Computed values

compound & case & functional & remark & result \\
\hline
adsorbed gold cluster of 2 atoms on single-layer MoTe2 & most stable structure that is 3D or stands on the surface & r2SCAN+rVV10 & - & shortest Au-Au distance in the cluster 2.49 Å; shortest adsorbate–Te(surface) distance 2.53 Å; total Bader charge of the cluster -0.34 e; net spin magnetization of the cluster by Hirshfeld partitioning 0.0 Bohr magnetons; binding energy of the cluster to the surface, relative to the free cluster in the same frozen geometry (positive if bound) 1.63 eV \\
Au 5-atom cluster supported on TiN(111) with a complete F layer occupying the next layer of N sites & most stable flat-lying geometry & r2SCAN+rVV10 & an idealized termination & shortest Au-Au distance in the cluster 2.58 Å; shortest adsorbate–F(surface) distance 3.24 Å; total Bader charge of the cluster -0.13 e; net spin magnetization of the cluster by Hirshfeld partitioning 0.7 Bohr magnetons; binding energy of the cluster to the surface, relative to the free cluster in the same frozen geometry (positive if bound) 0.98 eV \\